Calculated properties

[r²SCAN+rVV10] Rb4AgAuAs2 (space group C2/m): formation energy = -0.53 eV per atom
[r²SCAN] PdCo4Zr (space group F-43m, cubic): formation energy = -0.23 eV per atom
[r²SCAN+rVV10] AlGaAu2Se4 (space group I-4, tetragonal): formation energy = -0.44 eV per atom
[r²SCAN+rVV10] ScCuBaSe3 (space group P21/m, monoclinic): formation energy = -1.72 eV per atom
[r²SCAN] Ni12SiAs3 (space group P4/mmm, tetragonal): formation energy = -0.19 eV per atom
[r²SCAN] TaHfCa2P4 (space group P2/m, monoclinic): formation energy = -1.25 eV per atom
[r²SCAN] Au3Ba2As (space group Fmmm, orthorhombic): formation energy = -0.91 eV per atom
[r²SCAN+rVV10] CsRbNbCl6 (space group P-31c): formation energy = -1.93 eV per atom
[r²SCAN] AgMg2Gd (space group Fm-3m, cubic): formation energy = -0.07 eV per atom
[r²SCAN+U+rVV10] RuNiCsCl6 (space group P312, trigonal): formation energy = -1.17 eV per atom
[r²SCAN+rVV10] RbSb3Se5 (space group Pnma): formation energy = -0.51 eV per atom
[r²SCAN] beta-W-type InNb3: formation energy = -0.05 eV per atom